Computed values

Calculations on Mg5NpN5 in C2/m with r2SCAN meta-GGA yield an electron band mass of 3.50 mₑ.
Calculations on Nd2TeS2 in P-3m1 with r2SCAN+rVV10 yield an electron band mass of 0.56 mₑ.
With r2SCAN+rVV10, we obtain for Bi2HgF12 in P-1 an electron band mass of 0.69 mₑ.
Calculations on C7H5FN2S in P2_1/c with r2SCAN+rVV10 yield an electron band mass of 20.00 mₑ.
Calculations on the magnesium zinc tungsten nitride MgZn2WN4 in I-42m with r2SCAN meta-GGA yield an electron band mass of 0.71 mₑ.
With r2SCAN meta-GGA, we obtain for NiLaIO6 in P312 an electron band mass of 0.98 mₑ.
Calculations on the lithium thallium antimonide Li2TlSb in Fm-3m with r2SCAN meta-GGA yield an electron band mass of 0.20 mₑ.
Calculations on the rubidium manganese vanadium sulfide Rb2MnVS4 in Fddd with r2SCAN+rVV10 yield an electron band mass of 3.00 mₑ.
With r2SCAN+rVV10, we obtain for CrSeS in P6_3mc an electron band mass of 2.00 mₑ.
With r2SCAN+rVV10, we obtain for the indium gallium sulfide InGaS2 in C2/c an electron band mass of 0.29 mₑ.
Calculations on the rubidium thallium cadmium bromide RbTlCdBr6 in P312 with r2SCAN+rVV10 yield an electron band mass of 0.83 mₑ.
With r2SCAN meta-GGA, we obtain for Ac2O2Te in I4/mmm an electron band mass of 0.45 mₑ.
Calculations on Li7Ba2CuN4 in Imm2 with r2SCAN meta-GGA yield an electron band mass of 0.58 mₑ.
Calculations on the radium palladium chloride RaPdCl5 in Immm with r2SCAN+rVV10 yield an electron band mass of 0.16 mₑ.
Calculations on the barium calcium manganese oxide Ba4CaMn2O9 in P321 with r2SCAN+U yield an electron band mass of 12.00 mₑ.
With r2SCAN+rVV10, we obtain for C3H12N12O3 in P-1 an electron band mass of 17.00 mₑ.
With r2SCAN meta-GGA, we obtain for Li3CuO2F2 in Cmmm an electron band mass of 2.90 mₑ.
With r2SCAN meta-GGA, we obtain for the calcium technetium oxide CaTcO4 in I4_1/a an electron band mass of 3.50 mₑ.
Calculations on the rubidium lanthanum cerium sulfide Rb2LaCeS4 in P2/m with r2SCAN+rVV10 yield an electron band mass of 2.40 mₑ.
Calculations on the lanthanum magnesium nickel oxide La2MgNiO6 in R-3 with r2SCAN+U yield an electron band mass of 1.40 mₑ.
Calculations on Ge3SiTe4 in Pmn21 with r2SCAN+rVV10 yield an electron band mass of 0.11 mₑ.
With r2SCAN meta-GGA, we obtain for LiSGaF (GaSrLiF6) in P-31c an electron band mass of 0.59 mₑ.
With r2SCAN+U, we obtain for trirutile Ta2FeO6 an electron band mass of 1.80 mₑ.
With r2SCAN+rVV10, we obtain for La2GeI2 in P-3m1 an electron band mass of 0.41 mₑ.
Calculations on Cs5AgI4 in I4/mmm with r2SCAN+rVV10 yield an electron band mass of 0.53 mₑ.
Calculations on the strontium silver indium fluoride SrAgInF6 in P4_2nm with r2SCAN meta-GGA yield an electron band mass of 0.55 mₑ.
With r2SCAN+rVV10, we obtain for the thallium lanthanum selenide TlLaSe2 in R-3m an electron band mass of 1.20 mₑ.
Calculations on the cobalt palladium bromide CoPdBr4 in C2/c with r2SCAN+U+rVV10 yield an electron band mass of 1.40 mₑ.
With r2SCAN+rVV10, we obtain for C4H16I4N2O2Sn in P21/c an electron band mass of 0.30 mₑ.
With r2SCAN+rVV10, we obtain for C10H16BrN2S4Sb in P-1 an electron band mass of 2.50 mₑ.
With r2SCAN meta-GGA, we obtain for the strontium iridium fluoride SrIrF6 in R-3 an electron band mass of 17.00 mₑ.
Calculations on MgSc2HfN4 in P2/m with r2SCAN meta-GGA yield an electron band mass of 0.26 mₑ.